{"formula": "MgCp2 adsorbed on bare α-Al2O3(0001)", "case": "coverage 0.73 × 10¹⁴ cm⁻², molecular state", "xc": "ωB97M-V//r²SCAN+rVV10", "remark": "not checked against measurements; partly dissociated, with a bond stretched by over 18%", "adsorption energy E_ads (negative = exothermic) [eV]": -3.56}
{"formula": "near-interface O vacancy in the nitrided SiO₂/4H-SiC system on the polar (0001) and (000-1) faces", "case": "5.4 Å into the amorphous SiO2 from interface 2, the C face, (000-1), of 4H-SiC against nitrided SiO2, at a site bonded to 2 Si, Fermi level at the VBM of 4H-SiC, against O2 molecules", "xc": "HISS", "remark": "one site in one model; a lower state of another sort isn't counted; not converged with the cell's size; not checked against measurements", "defect formation energy in charge state +2 [eV]": 4.07}
{"formula": "LuOs₂Si₂ (lutetium osmium silicide)", "sg": "No. 139", "case": "r²SCAN geometry", "xc": "HSE06", "product of bulk resistivity and electron mean free path for current along a, with constant mean free path [×10⁻¹⁶ Ω m²]": 15.1, "resistivity–mean free path product for transport along c, constant-λ approximation [×10⁻¹⁶ Ω m²]": 9.90, "ρ0λ from the directionally averaged conductivity in the constant-mean-free-path approximation [×10⁻¹⁶ Ω m²]": 12.9}
{"formula": "cubic yttrium(III) oxide", "case": "v(O) center, total magnetic moment 0 μB for q = +2 and 1 μB for q = +1", "xc": "HISS", "remark": "the host also self-traps holes; such values missed their lab check", "emission linewidth at 0 K for hole capture by the +1 charge state [eV]": 0.50}
{"formula": "the gas-phase ion-pair formation e⁻ + GeCl2(NMe2) → GeCl(NMe2)⁺ + Cl⁻ + e⁻", "xc": "PBE0-D3(BJ)//ωB97X-D3(BJ)", "remark": "not checked against measurements", "thermodynamic threshold (T = 0 K) [eV]": 6.83}
{"formula": "nickel monoaluminide", "sg": "No. 221", "case": "vacancy-assisted Rh migration, on the Ni sublattice, in a pair with one Ni vacancy", "xc": "r²SCAN", "m_Rh at the TS [Bohr magnetons]": 0.0, "V_rel (saddle point) [Å3]": 5.9, "shortest Rh-Al interatomic distance at the saddle point [Å]": 2.31}
{"formula": "C at the (10-12)[1-210] symmetric tilt grain boundary in hcp Ru", "case": "1.46 solute atoms per nm²", "xc": "PBEsol", "remark": "the same calculation in r2SCAN missed its lab check", "impurity segregation energy at its preferred segregation site, relative to its preferred site in bulk ruthenium (negative if bound) [eV]": -0.83}
{"formula": "diamond cubic elemental silicon", "case": "Sn(Si)–In(Si) complex, charge 0, spin 1/2, about C3v symmetry, nucleus: In with 3 Si at 2.51 Å and 1 Sn at 2.80 Å, part of the defect, 2.8 Å from the atom with the most spin", "xc": "r²SCAN on HSE06 geometries", "Voronoi atomic spin population ρ [electrons]": 0.127}
{"formula": "O vacancy near the interface of Hf₀.₅Zr₀.₅O₂ on SiO₂ on Si(001)", "case": "1.7 Å into the amorphous SiO2 from interface 3, the second interface of SiO2 with Hf0.5Zr0.5O2, at a site bonded to 2 Si", "xc": "HSE06", "remark": "one site in one model; shallow levels aren't counted", "stable charge state q for EF = EV (Si) [e]": 2, "thermodynamically stable charge state for EF at the Si CBM [e]": 0.00}
{"formula": "polar orthorhombic (Pca21) ZrO2 with Se on 1.56% of the anion sites", "case": "no applied stress or strain, modeled with a Zr₃₂O₆₃Se cell", "xc": "LDA", "remark": "not checked against measurements", "arithmetic mean of the Voigt and Reuss bulk moduli [GPa]": 217, "polycrystalline shear modulus in the Hill approximation [GPa]": 104}
{"formula": "underdense amorphous InGaZnO₄ of density 5.24 g/cm³", "case": "O atom (bonded to 1 In and 2 Zn; 3.67 Å from the defect) at interstitial H (charge +1; as a hydroxyl; nearest metals Zn at 2.4 Å, Zn at 2.5 Å, In at 2.7 Å, Ga at 3.5 Å and In at 3.6 Å)", "xc": "r²SCAN", "remark": "not checked against measurements; a learned potential made the glass; without the cell's charged background, about 0.2 eV higher per unit of positive charge; with the core hole its sign may differ", "O 1s binding energy shift in the initial-state approximation, relative to the O mean in the pristine film [eV]": 0.06, "initial-state O 1s core-level binding energy shift relative to the same atom in the defect-free structure [eV]": 0.10}
{"formula": "pristine (100) surface of TiN", "case": "dichlorobis(cyclopentadienyl)hafnium adsorbed, slab cell with a surface area of 1.16 nm²", "xc": "transition-state theory on optB88-vdW//r²SCAN+rVV10", "remark": "not checked against measurements", "Arrhenius desorption activation energy of the intact molecule at 250 °C [eV]": 1.17, "log10 of the rate coefficient for molecular desorption in s⁻¹ at 150 °C": 3.4, "log10 of the rate coefficient for molecular desorption in s⁻¹ at 250 °C": 6.1, "log10 of the rate coefficient for molecular desorption in s⁻¹ at 350 °C": 7.9, "log10 of the rate coefficient for molecular desorption in s⁻¹ at 450 °C": 9.2}